Calculated properties

Crystal  Space group  Theory  Density [g/cm³]  Energy above competing phases [meV/atom]  Cohesive energy [eV/atom]  States at Fermi level [per eV per atom]
Ga2Sc4N  I4/mmm, tetragonal  r2SCAN+rVV10  4.28  115  4.99  0.46